Simulation summary

Ti-substituted Pca2₁ HfO2, 6.25% of cation sites, in-plane cell vectors of the polar phase's (001) plane scaled by -3% biaxial strain, own orientation of lowest energy, one special quasi-random Hf30Ti2O64 cell by r2SCAN+rVV10 → effective coordination number of titanium 6.1, mean bond length of titanium atoms 2.017 angstrom, effective coordination number of hafnium 6.8, mean bond length of hafnium atoms 2.121 angstrom, effective coordination number of oxygen 3.4, mean bond length of oxygen atoms 2.111 angstrom
clean Ru(0001), band of the symmetric Ru-N stretch of NH bonded to N and two Ru (mixed with the skeletal bend at NH bonded to N and two Ru; skeletal bend at Ru bonded to N and 9 Ru; one mode per cell) at the reacting site after the step N2H4 → NHNH2* + H* (N2H4 dissociates at a bond to H), 1.0 nm² surface cell by rev-vdW-DF2 (remark: such values missed their lab check in r2SCAN+rVV10; the product may have lower forms) → harmonic frequency ω 495 cm-1
Si0.5Ge0.5(100)-(2×1) with the dangling bond of each dimer atom saturated by one H, reaction Ge-H* + SiHCl3 → Ge-SiHCl2* + HCl, at a gas pressure of 10 Pa, in a 1.22 nm² simulation cell by transition-state theory on rev-vdW-DF2//r2SCAN+rVV10 (remark: this method missed its lab check on sticking probabilities; an upper limit; one random arrangement of the alloy; other bonds change too; with estimated vibrations) → log10 of the site-normalised net rate (s⁻¹) at 150 °C, parallel reactions not considered -15.3, log10 of the site-normalised net rate (s⁻¹) at 250 °C, parallel reactions not considered -12.3, log10 of the site-normalised net rate (s⁻¹) at 350 °C, parallel reactions not considered -10.2, log10 of the site-normalised net rate (s⁻¹) at 450 °C, parallel reactions not considered -8.7
amorphous HfO2 with 6.7 F per nm², reaction Hf(NMe2)2* + F* + Ga(NMe2)3(g) → Hf(NMe2)3* + GaF(NMe2)2(g) at a top Hf atom (originally bonded to 5 F and 1 O), 1.19 nm² cell by RPBE//r2SCAN+rVV10 (remark: not checked against measurements; one patch of a glass that a learned potential made; the surface is metastable, as it has a lower form) → reaction energy for uptake of the ligand 0.85 eV
reaction Ru(chd)(CO)2* → Ru(chd)(CO)* + CO* on Ru/Si-terminated CsCl-type RuSi(110), chd: 1,3-cyclohexadiene by harmonic transition-state theory on rev-vdW-DF2 (remark: this method missed its lab check on barriers) → log10 k_f(200 °C) in s⁻¹ 10.6, log10 k_f(300 °C) in s⁻¹ 10.9, log10 k_f(400 °C) in s⁻¹ 11.1, base-10 logarithm of the per-site reverse rate constant in s⁻¹ at 300 °C and unit coverages 7.3
(100) silicon with a 2×1 dimer reconstruction and every dimer atom singly Cl-terminated, etch step (*Ge)(*Si)(*SiCl)SiCl + HCl(g) → (*Si)(*SiCl)SiCl2 + *GeH (HCl breaking the Si-Ge back bond; Ge in place of one of the site's Si neighbours), cell area 1.18 nm² by transition-state theory on HSE06-D3(BJ)//r2SCAN+rVV10 with a ωB97M-V cluster correction (remark: r2SCAN+rVV10 missed its lab check on barriers) → base-10 logarithm of the reaction rate in s⁻¹ per unoccupied site, starting from the gaseous reactant at 1 Torr and 25 °C -25.8, base-10 logarithm of the reaction rate in s⁻¹ per unoccupied site, starting from the gaseous reactant at 1 Torr and 250 °C -13.5, base-10 logarithm of the reaction rate in s⁻¹ per unoccupied site, starting from the gaseous reactant at 1 Torr and 600 °C -6.8, log10(k/s⁻¹) for barrier crossing from the adsorbed state at 25 °C -19.5
gaseous CHF2CFCHF2 by ωB97M-V//ωB97X-D3(BJ) (remark: not checked against measurements) → EA_adiab 2.06 eV
*CF3C(O)CC(CF)O → *CC(O)CC(CF3)O + *F on theta-CuAl2(001) (Al-terminated) by rev-vdW-DF2 (remark: not checked against measurements; the surface itself rearranges) → energy change of the surface reaction, each species adsorbed on its own -1.88 eV